Simulation summary

Within HSE06 on r2SCAN geometries, a Ga atom (bonded to 5 O; 2.69 Å from the defect) at interstitial H (charge +1; as a hydroxyl; nearest metals Zn at 2.5 Å, In at 2.6 Å, Zn at 2.6 Å, Ga at 2.7 Å and Zn at 2.9 Å) in InGaZnO4 (amorphous, low density, 5.53 g/cm³) (remark: such values missed their lab check; a learned potential made the glass; the structure isn't a minimum in HSE06; includes a lasting rearrangement of the glass) is found to have a ⁷¹Ga quadrupolar coupling constant C_Q of 19.4 MHz.